{"compound": "Mg2NbPt9", "space_group": "#123", "method": "r2SCAN", "K_0 [GPa]": 224}
{"compound": "AgAl5Y6", "space_group": "#65", "method": "r2SCAN", "K_0 [GPa]": 67}
{"compound": "BaLa3Ir", "space_group": "C2/m", "method": "r2SCAN", "K_0 [GPa]": 21}
{"compound": "HfNZr2", "space_group": "#71", "method": "r2SCAN", "K_0 [GPa]": 148}
{"compound": "CuPt3Si4Sr2", "space_group": "#115", "method": "r2SCAN", "K_0 [GPa]": 119}
{"compound": "CoH10N4O8S2", "space_group": "#2", "method": "r²SCAN+U+rVV10", "K_0 [GPa]": 48}
{"compound": "In4ScSr3", "space_group": "#123", "method": "r2SCAN", "K_0 [GPa]": 38}
{"compound": "AgAlS2", "space_group": "#166", "method": "r2SCAN", "K_0 [GPa]": 78}
{"compound": "HfRh6Sb", "space_group": "#123", "method": "r2SCAN", "K_0 [GPa]": 233}
{"compound": "N6Na3O12Rh", "space_group": "#166", "method": "r2SCAN", "K_0 [GPa]": 37}
{"compound": "La2P3Rh4", "space_group": "#119", "method": "r2SCAN", "K_0 [GPa]": 156}
{"compound": "MgPdScZn", "space_group": "#216", "method": "r2SCAN", "K_0 [GPa]": 92}